Simulation summary

HfZrO4 (HZO) (#4), Pb substitutional on Zr, an ordered alloy by r2SCAN => QTAIM charge of the Pb atom with the defect in the 0 charge state 2.22 e, QTAIM charge of the Pb atom with the defect in the -2 charge state 1.43 e